r2SCAN gives cubic PtAc2Ge (Fm-3m, #225) a volume of 28 Å³ per atom.